Relaxed structures from a DFT study of AlCpI2 adsorbed on Al-terminated Ni2Al3(10-11)

They can include metastable forms and reference structures, such as a clean host or a free molecule. Learned potentials proposed many of the starting structures, and made any amorphous part.

A slab (Al61C5H5I2Ni30), relaxed in rev-vdW-DF2 with the first 50 atoms held:
103
Lattice="11.7163 0 0 -5.5533 10.3166 0 0 0 27.5" pbc="T T F"
Al 5.361 1.13 6
Al 1.908 3.193 6
Al -1.546 5.256 6
Al 6.716 7.32 6
Al 3.262 9.383 6
Al 2.685 0.572 6.108
Al 8.154 1.882 6.054
Al -0.769 2.635 6.108
Al 4.7 3.946 6.054
Al 7.493 4.698 6.108
Al 1.246 6.009 6.054
Al 4.039 6.762 6.108
Al -2.208 8.072 6.054
Al 0.585 8.825 6.108
Al 6.055 10.136 6.054
Ni 9.837 0.777 7.418
Ni 6.383 2.841 7.418
Ni 2.929 4.904 7.418
Ni -0.524 6.967 7.418
Ni -3.978 9.031 7.418
Ni 7.162 0.221 7.528
Ni 3.708 2.284 7.528
Ni 0.254 4.348 7.528
Ni -3.2 6.411 7.528
Ni 5.063 8.474 7.528
Al 2.598 0.427 8.839
Al -0.856 2.49 8.839
Al 7.407 4.553 8.839
Al 3.953 6.617 8.839
Al 0.499 8.68 8.839
Al 5.391 1.179 8.892
Al 8.184 1.932 8.946
Al 1.937 3.243 8.892
Al 4.73 3.995 8.946
Al -1.517 5.306 8.892
Al 1.276 6.059 8.946
Al 6.746 7.369 8.892
Al -2.178 8.122 8.946
Al 3.292 9.433 8.892
Al 6.085 10.185 8.946
Ni 7.074 0.074 10.257
Ni 3.62 2.138 10.257
Ni 0.166 4.201 10.257
Ni -3.287 6.264 10.257
Ni 4.975 8.328 10.257
Ni 0.945 1.582 10.366
Ni 9.207 3.645 10.366
Ni 5.753 5.708 10.366
Ni 2.299 7.771 10.366
Ni -1.155 9.835 10.366
Al 8.093 1.786 11.63
Al 4.65 3.882 11.642
Al 6.019 10.061 11.64
Al 2.612 0.442 11.716
Al -0.83 2.539 11.725
Al 1.993 3.289 11.749
Al 7.422 4.592 11.722
Al -1.471 5.373 11.691
Al 1.19 5.914 11.713
Al 3.969 6.64 11.727
Al -2.249 7.982 11.679
Al 0.526 8.724 11.75
Al 3.328 9.468 11.745
Al 5.398 1.232 11.752
Al 6.766 7.429 11.762
Ni 9.062 3.42 13.149
Ni 9.902 0.854 13.222
Ni 0.817 1.419 13.213
Ni 6.412 2.931 13.22
Ni 5.662 5.509 13.242
Ni -0.453 7.051 13.199
Ni 2.194 7.601 13.204
Ni -1.258 9.649 13.226
Ni 2.941 5.042 13.311
Ni -3.876 9.109 13.304
Al -1.543 5.224 14.274
Al 2.741 0.731 14.439
Al 5.376 1.113 14.432
Al 7.978 1.593 14.406
Al 1.758 3.309 14.409
Al 4.471 3.635 14.387
Al 6.827 7.252 14.435
Al 3.26 9.383 14.413
Al 5.9 9.822 14.398
Al 4.115 6.855 14.471
Al -0.827 2.622 14.55
Al 7.522 4.647 14.559
Al -2.247 7.822 14.588
Al 0.595 8.823 14.611
Al 1.12 5.988 14.816
C 0.475 8.224 16.565
Al -1.318 4.53 16.714
C 0.756 6.692 16.749
C -0.933 8.396 16.996
H -1.443 9.364 17.009
H 1.156 8.874 17.147
I 7.687 4.185 17.322
H 1.685 6.526 17.318
I -0.56 2.057 17.446
C -1.462 7.258 17.526
C -0.472 6.144 17.556
H -2.466 7.187 17.953
H -0.229 5.88 18.606

A slab (Al61C5H5I2Ni30), relaxed in rev-vdW-DF2 with the first 50 atoms held:
103
Lattice="11.7163 0 0 -5.5533 10.3166 0 0 0 27.5" pbc="T T F"
Al 5.361 1.13 6
Al 1.908 3.193 6
Al -1.546 5.256 6
Al 6.716 7.32 6
Al 3.262 9.383 6
Al 2.685 0.572 6.108
Al 8.154 1.882 6.054
Al -0.769 2.635 6.108
Al 4.7 3.946 6.054
Al 7.493 4.698 6.108
Al 1.246 6.009 6.054
Al 4.039 6.762 6.108
Al -2.208 8.072 6.054
Al 0.585 8.825 6.108
Al 6.055 10.136 6.054
Ni 9.837 0.777 7.418
Ni 6.383 2.841 7.418
Ni 2.929 4.904 7.418
Ni -0.524 6.967 7.418
Ni -3.978 9.031 7.418
Ni 7.162 0.221 7.528
Ni 3.708 2.284 7.528
Ni 0.254 4.348 7.528
Ni -3.2 6.411 7.528
Ni 5.063 8.474 7.528
Al 2.598 0.427 8.839
Al -0.856 2.49 8.839
Al 7.407 4.553 8.839
Al 3.953 6.617 8.839
Al 0.499 8.68 8.839
Al 5.391 1.179 8.892
Al 8.184 1.932 8.946
Al 1.937 3.243 8.892
Al 4.73 3.995 8.946
Al -1.517 5.306 8.892
Al 1.276 6.059 8.946
Al 6.746 7.369 8.892
Al -2.178 8.122 8.946
Al 3.292 9.433 8.892
Al 6.085 10.185 8.946
Ni 7.074 0.074 10.257
Ni 3.62 2.138 10.257
Ni 0.166 4.201 10.257
Ni -3.287 6.264 10.257
Ni 4.975 8.328 10.257
Ni 0.945 1.582 10.366
Ni 9.207 3.645 10.366
Ni 5.753 5.708 10.366
Ni 2.299 7.771 10.366
Ni -1.155 9.835 10.366
Al 2.584 0.455 11.716
Al 8.101 1.793 11.659
Al 1.998 3.278 11.748
Al 4.677 3.868 11.652
Al -1.462 5.398 11.664
Al 1.209 5.918 11.663
Al 3.985 6.618 11.716
Al 6.748 7.44 11.748
Al -2.27 7.996 11.663
Al 0.522 8.72 11.693
Al 5.998 10.078 11.652
Al 5.41 1.231 11.751
Al -0.817 2.562 11.8
Al 7.451 4.622 11.8
Al 3.328 9.475 11.751
Ni 9.075 3.424 13.184
Ni -0.438 7.112 13.192
Ni 2.216 7.588 13.164
Ni -1.277 9.675 13.165
Ni 9.879 0.852 13.264
Ni 0.765 1.403 13.299
Ni 6.429 2.913 13.264
Ni 2.955 5.01 13.282
Ni 5.681 5.465 13.298
Ni -3.897 9.103 13.281
Al -1.537 5.269 14.215
Al 2.717 0.711 14.445
Al 5.35 1.101 14.423
Al 1.709 3.28 14.402
Al 4.46 3.614 14.406
Al 4.147 6.856 14.445
Al 6.886 7.187 14.401
Al 3.242 9.36 14.423
Al 5.877 9.767 14.406
Al 7.998 1.621 14.519
Al 0.629 8.898 14.452
Al 1.114 5.894 14.572
Al -2.247 7.899 14.572
Al -0.951 2.625 14.797
Al 7.571 4.535 14.796
Al -1.342 5.6 16.699
C 8.874 1.746 16.824
C 7.692 2.454 16.824
C 10.052 2.659 16.801
C 7.939 3.923 16.8
H 8.94 0.662 16.935
H 6.705 1.999 16.934
C 9.413 3.99 17.326
H -0.836 2.302 17.433
H 7.232 4.483 17.431
I 1.245 6.004 17.413
I -2.216 8.067 17.413
H 9.376 3.93 18.434

A slab (Al61C5H5I2Ni30), relaxed in rev-vdW-DF2 with the first 50 atoms held:
103
Lattice="11.7163 0 0 -5.5533 10.3166 0 0 0 27.5" pbc="T T F"
Al 5.361 1.13 6
Al 1.908 3.193 6
Al -1.546 5.256 6
Al 6.716 7.32 6
Al 3.262 9.383 6
Al 2.685 0.572 6.108
Al 8.154 1.882 6.054
Al -0.769 2.635 6.108
Al 4.7 3.946 6.054
Al 7.493 4.698 6.108
Al 1.246 6.009 6.054
Al 4.039 6.762 6.108
Al -2.208 8.072 6.054
Al 0.585 8.825 6.108
Al 6.055 10.136 6.054
Ni 9.837 0.777 7.418
Ni 6.383 2.841 7.418
Ni 2.929 4.904 7.418
Ni -0.524 6.967 7.418
Ni -3.978 9.031 7.418
Ni 7.162 0.221 7.528
Ni 3.708 2.284 7.528
Ni 0.254 4.348 7.528
Ni -3.2 6.411 7.528
Ni 5.063 8.474 7.528
Al 2.598 0.427 8.839
Al -0.856 2.49 8.839
Al 7.407 4.553 8.839
Al 3.953 6.617 8.839
Al 0.499 8.68 8.839
Al 5.391 1.179 8.892
Al 8.184 1.932 8.946
Al 1.937 3.243 8.892
Al 4.73 3.995 8.946
Al -1.517 5.306 8.892
Al 1.276 6.059 8.946
Al 6.746 7.369 8.892
Al -2.178 8.122 8.946
Al 3.292 9.433 8.892
Al 6.085 10.185 8.946
Ni 7.074 0.074 10.257
Ni 3.62 2.138 10.257
Ni 0.166 4.201 10.257
Ni -3.287 6.264 10.257
Ni 4.975 8.328 10.257
Ni 0.945 1.582 10.366
Ni 9.207 3.645 10.366
Ni 5.753 5.708 10.366
Ni 2.299 7.771 10.366
Ni -1.155 9.835 10.366
Al 8.092 1.812 11.642
Al -2.239 7.984 11.643
Al 6.007 10.056 11.631
Al 2.619 0.456 11.713
Al -0.84 2.522 11.713
Al 4.632 3.859 11.69
Al 7.414 4.578 11.715
Al 1.202 5.908 11.69
Al 6.788 7.414 11.746
Al 0.517 8.698 11.715
Al 3.31 9.491 11.748
Al 5.422 1.222 11.757
Al 1.965 3.29 11.752
Al -1.494 5.353 11.758
Al 3.976 6.656 11.754
Ni 0.827 1.384 13.187
Ni 9.097 3.464 13.195
Ni 5.646 5.535 13.202
Ni 2.197 7.595 13.203
Ni -1.261 9.652 13.194
Ni 9.877 0.888 13.251
Ni 6.398 2.943 13.277
Ni 2.984 4.994 13.31
Ni -0.442 7.029 13.279
Ni -3.9 9.118 13.25
Al 5.304 1.148 14.444
Al 7.965 1.623 14.413
Al 1.907 3.184 14.417
Al -1.507 5.216 14.446
Al 6.727 7.304 14.423
Al -2.346 7.786 14.415
Al 3.244 9.385 14.426
Al 5.866 9.822 14.372
Al 2.71 0.641 14.474
Al -0.717 2.694 14.472
Al 7.539 4.762 14.472
Al 0.62 8.898 14.472
Al 4.599 3.802 14.639
Al 1.166 5.846 14.635
Al 4.063 6.802 14.594
Al 4.089 6.871 17.174
I 4.923 3.918 17.32
I 1.134 6.142 17.325
H 6.591 8.86 17.383
H 4.162 10.026 17.582
C 5.751 8.497 17.973
C 4.476 9.108 18.075
C 5.73 7.291 18.712
H 6.548 6.583 18.811
C 3.657 8.29 18.892
H 2.621 8.481 19.157
C 4.427 7.151 19.293
H 4.095 6.348 19.946

A slab (Al61C5H5I2Ni30), relaxed in rev-vdW-DF2 with the first 50 atoms held:
103
Lattice="11.7163 0 0 -5.5533 10.3166 0 0 0 27.5" pbc="T T F"
Al 5.361 1.13 6
Al 1.908 3.193 6
Al -1.546 5.256 6
Al 6.716 7.32 6
Al 3.262 9.383 6
Al 2.685 0.572 6.108
Al 8.154 1.882 6.054
Al -0.769 2.635 6.108
Al 4.7 3.946 6.054
Al 7.493 4.698 6.108
Al 1.246 6.009 6.054
Al 4.039 6.762 6.108
Al -2.208 8.072 6.054
Al 0.585 8.825 6.108
Al 6.055 10.136 6.054
Ni 9.837 0.777 7.418
Ni 6.383 2.841 7.418
Ni 2.929 4.904 7.418
Ni -0.524 6.967 7.418
Ni -3.978 9.031 7.418
Ni 7.162 0.221 7.528
Ni 3.708 2.284 7.528
Ni 0.254 4.348 7.528
Ni -3.2 6.411 7.528
Ni 5.063 8.474 7.528
Al 2.598 0.427 8.839
Al -0.856 2.49 8.839
Al 7.407 4.553 8.839
Al 3.953 6.617 8.839
Al 0.499 8.68 8.839
Al 5.391 1.179 8.892
Al 8.184 1.932 8.946
Al 1.937 3.243 8.892
Al 4.73 3.995 8.946
Al -1.517 5.306 8.892
Al 1.276 6.059 8.946
Al 6.746 7.369 8.892
Al -2.178 8.122 8.946
Al 3.292 9.433 8.892
Al 6.085 10.185 8.946
Ni 7.074 0.074 10.257
Ni 3.62 2.138 10.257
Ni 0.166 4.201 10.257
Ni -3.287 6.264 10.257
Ni 4.975 8.328 10.257
Ni 0.945 1.582 10.366
Ni 9.207 3.645 10.366
Ni 5.753 5.708 10.366
Ni 2.299 7.771 10.366
Ni -1.155 9.835 10.366
Al 2.627 0.442 11.694
Al 8.102 1.815 11.651
Al -0.841 2.526 11.702
Al 1.974 3.31 11.681
Al 4.641 3.862 11.683
Al 7.404 4.571 11.711
Al 1.186 5.914 11.718
Al -2.239 7.995 11.651
Al 0.511 8.692 11.721
Al 3.296 9.49 11.743
Al 5.99 10.02 11.662
Al 5.422 1.224 11.783
Al -1.494 5.366 11.77
Al 3.981 6.666 11.754
Al 6.8 7.402 11.754
Ni 0.84 1.381 13.077
Ni 9.9 0.853 13.239
Ni 9.113 3.494 13.214
Ni 2.964 4.994 13.205
Ni 5.629 5.542 13.219
Ni 2.215 7.596 13.206
Ni -1.259 9.662 13.221
Ni 6.414 2.962 13.333
Ni -0.429 7.045 13.336
Ni -3.927 9.138 13.253
Al 1.872 3.196 14.276
Al 7.989 1.58 14.407
Al -0.745 2.607 14.432
Al 7.574 4.877 14.421
Al 6.61 7.402 14.42
Al -2.409 7.754 14.39
Al 3.381 9.328 14.4
Al 2.69 0.657 14.451
Al 5.298 1.167 14.479
Al -1.453 5.228 14.512
Al 0.682 8.95 14.454
Al 4.502 3.785 14.584
Al 5.998 10.027 14.605
Al 4.008 6.708 14.658
Al 1.263 5.924 14.769
C 3.531 6.177 16.583
Al 0.426 3.316 16.659
C 2.015 5.804 16.706
C 4.249 4.912 16.895
H 5.34 4.845 16.979
I 0.444 0.606 17.343
C 3.401 3.909 17.269
H 1.47 6.53 17.329
H 3.846 6.998 17.254
C 1.994 4.382 17.361
H 3.723 2.914 17.587
I -1.668 4.639 17.615
H 1.734 4.415 18.445

A slab (Al61C5H5I2Ni30), relaxed in rev-vdW-DF2 with the first 50 atoms held:
103
Lattice="11.7163 0 0 -5.5533 10.3166 0 0 0 27.5" pbc="T T F"
Al 5.361 1.13 6
Al 1.908 3.193 6
Al -1.546 5.256 6
Al 6.716 7.32 6
Al 3.262 9.383 6
Al 2.685 0.572 6.108
Al 8.154 1.882 6.054
Al -0.769 2.635 6.108
Al 4.7 3.946 6.054
Al 7.493 4.698 6.108
Al 1.246 6.009 6.054
Al 4.039 6.762 6.108
Al -2.208 8.072 6.054
Al 0.585 8.825 6.108
Al 6.055 10.136 6.054
Ni 9.837 0.777 7.418
Ni 6.383 2.841 7.418
Ni 2.929 4.904 7.418
Ni -0.524 6.967 7.418
Ni -3.978 9.031 7.418
Ni 7.162 0.221 7.528
Ni 3.708 2.284 7.528
Ni 0.254 4.348 7.528
Ni -3.2 6.411 7.528
Ni 5.063 8.474 7.528
Al 2.598 0.427 8.839
Al -0.856 2.49 8.839
Al 7.407 4.553 8.839
Al 3.953 6.617 8.839
Al 0.499 8.68 8.839
Al 5.391 1.179 8.892
Al 8.184 1.932 8.946
Al 1.937 3.243 8.892
Al 4.73 3.995 8.946
Al -1.517 5.306 8.892
Al 1.276 6.059 8.946
Al 6.746 7.369 8.892
Al -2.178 8.122 8.946
Al 3.292 9.433 8.892
Al 6.085 10.185 8.946
Ni 7.074 0.074 10.257
Ni 3.62 2.138 10.257
Ni 0.166 4.201 10.257
Ni -3.287 6.264 10.257
Ni 4.975 8.328 10.257
Ni 0.945 1.582 10.366
Ni 9.207 3.645 10.366
Ni 5.753 5.708 10.366
Ni 2.299 7.771 10.366
Ni -1.155 9.835 10.366
Al 4.646 3.885 11.632
Al -2.252 7.993 11.647
Al 2.614 0.422 11.687
Al 5.396 1.25 11.729
Al 8.106 1.779 11.67
Al -0.847 2.513 11.706
Al 1.976 3.281 11.739
Al 7.416 4.591 11.71
Al -1.484 5.364 11.719
Al 1.196 5.91 11.695
Al 5.99 10.045 11.665
Al 4.001 6.67 11.779
Al 6.777 7.407 11.81
Al 0.528 8.736 11.761
Al 3.31 9.469 11.834
Ni 0.861 1.422 13.123
Ni 9.091 3.491 13.125
Ni 2.22 7.615 13.114
Ni 6.446 2.932 13.183
Ni 2.95 4.966 13.21
Ni -0.461 7.038 13.217
Ni -3.922 9.129 13.237
Ni -1.247 9.643 13.224
Ni 9.884 0.885 13.284
Ni 5.65 5.516 13.255
Al 2.766 0.694 14.415
Al 5.505 1.051 14.382
Al 1.819 3.243 14.413
Al 4.505 3.594 14.358
Al -1.503 5.236 14.367
Al -2.368 7.796 14.412
Al -0.765 2.672 14.472
Al 5.987 10.024 14.505
Al 8.061 1.753 14.571
Al 7.522 4.676 14.556
Al 6.702 7.308 14.561
Al 3.293 9.377 14.626
Al 1.173 5.918 14.675
Al 3.936 6.608 14.657
Al 0.566 8.716 14.655
C 1.73 6.741 16.464
C 1.372 8.258 16.478
C 3.272 6.683 16.624
Al 5.472 8.271 16.63
C 2.734 8.998 16.618
I 7.861 3.308 16.98
H 3.622 5.774 17.142
H 2.648 9.964 17.142
I 0.443 0.354 17.275
H 1.229 6.212 17.294
C 3.651 7.992 17.326
H 0.696 8.496 17.32
H 3.491 7.964 18.421
